r2SCAN+rVV10 predicts that the fluorinated (111) facet of bixbyite-structured Y2O3 carrying 3.1 bridging fluorine atoms per square nanometer, after taking up 2.1 HF per square nanometer (cell area 1.94 nm²) (remark: from a provisional projection) has an initial-state average ICOHP of the back bonds to Y left unbroken, for surface O that gains 1 added H neighbors of -4.43 eV and a ⟨ICOHP⟩ of intact O–Y backbonds, after modification, surface O with 1 added H of -2.43 eV.